Calculated properties

Crystal	Symmetry	System	Functional	Remark	Surface energy γ [J/m2]
CaLa2Zn (0 1 0) surface	Immm	10.8 Å thick film	PBEsol	-	0.72
CaMgPd	Pnma	(100) surface, 14.5 Å film	r2SCAN+SOC	doubtful: it includes the strain energy of another functional's geometry	1.06
RhNiSi4 (11-20) surface	R-3m	7.8 Å thick film	PBEsol	-	1.47
Mg2Nb2O7 (0 1 0) surface	C2/m	8.7 Å thick film	vdW-DF-C09	doubtful: it includes the strain energy of another functional's geometry	0.93
CaSc4Ga5 (1 1 0) surface	P4/mmm	7.1 Å thick film	PET-OMAD-S (machine-learned potential)	-	1.10
Cd2Hg3Te5 (1 0 0) surface	Imm2	9.2 Å thick film	PBEsol	-	0.21
ScZrSi (1 0 0) surface	P4/nmm	16.0 Å thick film	r2SCAN+rVV10	-	1.82
La2Cu3Al (10-10) surface	P6_3/mmc	4.8 Å thick film	vdW-DF3-opt1	doubtful: it includes the strain energy of another functional's geometry	1.12
MgHfNiCu (1 1 0) surface	F-43m	8.8 Å thick film	LDA	doubtful: it includes the strain energy of another functional's geometry	2.01
BaAu2GeTe4 (0 1 0) surface	I222	11.9 Å thick film	r2SCAN	-	0.16
BaMnRuP2 (1 0 0) surface	I-4m2	3.9 Å thick film	WC	doubtful: it includes the strain energy of another functional's geometry	1.50
BaSr2Zn (1 1 0) surface	P4mm	11.4 Å thick film	PET-OMAD-S (machine-learned potential)	-	0.32